[PW91] Li₂HfMoO₆ (C2) (remark: doubtful: it includes the strain energy of another functional's geometry): formation energy = -2.47 eV/atom
[PBEsol] Sn₂GeCdO₄, sheet, on the lattice of Sn2GeZnO4 (remark: doubtful): electron affinity = 3.13 eV
[SevenNet-l3i5 (machine-learned potential)] ordered Hf₀.₂₅Ti₀.₇₅Se₂ (Cm): lowest optical phonon at the zone centre (negative if imaginary) = -36.27 cm⁻¹
[MACE-MPA-0+D3(BJ) (machine-learned potential)] Cs₂HgS₂O₆ (R3̄m): shear modulus (Hill average) = 7.23 GPa, Young's modulus (Hill average) = 20.36 GPa, elastic constant C11 = 70.87 GPa, elastic constant C12 = 58.91 GPa, elastic constant C13 = 21.92 GPa, elastic constant C33 = 34.80 GPa